Computed values

## MgLi2SiO4 (space group Pc)
G0W0 from r²SCAN results
theoretical lowest direct G₀W₀ quasiparticle gap including SOC: 8.80 eV
theoretical G0W0+SOC direct–fundamental gap difference: 0.16 eV

## HfTeO5 (space group Cc)
G0W0 from r²SCAN (with r²SCAN's spin-orbit coupling added) results
theoretical lowest direct G₀W₀ quasiparticle gap including SOC: 3.60 eV
theoretical G0W0+SOC direct–fundamental gap difference: 0.03 eV

## Ge4SiS6 (space group Cc)
G0W0 from r²SCAN (with r²SCAN's spin-orbit coupling added) results
theoretical lowest direct G₀W₀ quasiparticle gap including SOC: 2.54 eV
theoretical G0W0+SOC direct–fundamental gap difference: 0.12 eV

## Ga2Si2O7 (space group C2/c)
G0W0 from r²SCAN (with r²SCAN's spin-orbit coupling added) results
theoretical lowest direct G₀W₀ quasiparticle gap including SOC: 7.30 eV
theoretical G0W0+SOC direct–fundamental gap difference: 0.00 eV

## CaPb2Br6 (space group R-3m)
G0W0 from r²SCAN (with r²SCAN's spin-orbit coupling added) results
theoretical lowest direct G₀W₀ quasiparticle gap including SOC: 3.87 eV
theoretical G0W0+SOC direct–fundamental gap difference: 0.00 eV

## AlMg2AgS4 (space group I-42m)
G0W0 from r²SCAN (with r²SCAN's spin-orbit coupling added) results
theoretical lowest direct G₀W₀ quasiparticle gap including SOC: 4.32 eV
theoretical G0W0+SOC direct–fundamental gap difference: 0.23 eV

## ordered In0.5Ga0.5Se0.5S0.5 (space group P-3m1)
G0W0 from r²SCAN (with r²SCAN's spin-orbit coupling added) results
theoretical lowest direct G₀W₀ quasiparticle gap including SOC: 1.98 eV
theoretical G0W0+SOC direct–fundamental gap difference: 0.00 eV

## Mg2Te3O8 (space group C2/c)
G0W0 from r²SCAN (with r²SCAN's spin-orbit coupling added) results
theoretical lowest direct G₀W₀ quasiparticle gap including SOC: 5.70 eV
theoretical G0W0+SOC direct–fundamental gap difference: 0.10 eV